At the GGA-PBEsol level, V5Mo2(100) surface [C2/m] (film 13.4 angstroms in thickness) shows an electronic DOS in a window of about ±0.2 eV centered on the Fermi energy of 1.163 states/eV per atom.
At the r2SCAN+SOC level, SrAu2AgZn2(10-10) surface [P-3m1] (film 11.6 angstroms in thickness) (remark: doubtful) shows an electronic DOS in a window of about ±0.2 eV centered on the Fermi energy of 0.365 states/eV per atom.
At the GGA-PBEsol level, RuRh4(10-11) surface [R-3m] (film 6.9 angstroms in thickness) shows an electronic DOS in a window of about ±0.2 eV centered on the Fermi energy of 1.451 states/eV per atom.
At the GGA-PBEsol level, Nb4SnC2P [P-6m2] shows an electronic DOS in a window of about ±0.2 eV centered on the Fermi energy of 0.417 states/eV per atom, a VRH shear modulus G of 108.1 GPa, a modulus of elasticity (Hill average) of 274.8 GPa, an elastic modulus C11 of 323.6 GPa, an elastic modulus C12 of 104.2 GPa and an elastic modulus C13 of 158.4 GPa.
According to r2SCAN+SOC, the (100) surface of LaZrNbN3 [P21/m] (11.2 Å film) has an electronic DOS in a window of about ±0.2 eV centered on the Fermi energy of 0.385 states/eV per atom.
At the r2SCAN-L level, Ta2RuSi2 [C2/m] shows an electronic DOS in a window of about ±0.2 eV centered on the Fermi energy of 0.425 states/eV per atom.
According to GAM, C14 Laves phase ScTc2(10-10) surface (film 9.0 angstroms in thickness) has an electronic DOS in a window of about ±0.2 eV centered on the Fermi energy of 0.938 states/eV per atom.
At the r²SCAN level, ZrIrCoZn(110) surface [F-43m] (film 8.7 angstroms in thickness) shows an electronic DOS in a window of about ±0.2 eV centered on the Fermi energy of 0.618 states/eV per atom.
According to r²SCAN, AlB2-type yttrium diboride(10-11) surface (film 15.9 angstroms in thickness) has an electronic DOS in a window of about ±0.2 eV centered on the Fermi energy of 0.288 states/eV per atom.
According to r²SCAN, Au5Cu(010) surface [Cmmm] (film 12.2 angstroms in thickness) (remark: doubtful) has an electronic DOS in a window of about ±0.2 eV centered on the Fermi energy of 0.241 states/eV per atom.
According to HSEsol, a (110) slab of Mg2Sc3Ni2 (about 11 Å thick, orientation given in the ordered crystal's axes, with cadmium in place of the outermost magnesium) has an electronic DOS in a window of about ±0.2 eV centered on the Fermi energy of 0.600 states/eV per atom, a spin polarisation of the electronic states near the Fermi level of 10.15 % and a maximum local spin moment of 0.577 μB.
At the r2SCAN+SOC level, Au5Ag2(001) surface [C2/c] (film 7.5 angstroms in thickness) shows an electronic DOS in a window of about ±0.2 eV centered on the Fermi energy of 0.304 states/eV per atom.
At the GGA-PBEsol level, Hf2WGa2(100) surface [P4/mbm] (film 13.8 angstroms in thickness) shows an electronic DOS in a window of about ±0.2 eV centered on the Fermi energy of 0.864 states/eV per atom.
According to HSE, Sc3Au2Cu(110) surface [P4/mmm] (film 9.4 angstroms in thickness) has an electronic DOS in a window of about ±0.2 eV centered on the Fermi energy of 0.661 states/eV per atom.
According to OFR2, Ti2Cr2C3 [C2/m] has an electronic DOS in a window of about ±0.2 eV centered on the Fermi energy of 0.677 states/eV per atom.
At the GGA-PBEsol level, Nb8In(100) surface [I4/mmm] (film 4.9 angstroms in thickness) (remark: doubtful) shows an electronic DOS in a window of about ±0.2 eV centered on the Fermi energy of 1.075 states/eV per atom.